crystal & symmetry & case & functional & workfunction [eV] \\
\hline
ZrIrSi & Pnma & (100) surface, 9.8 Å film & SCAN+rVV10 & 4.93 \\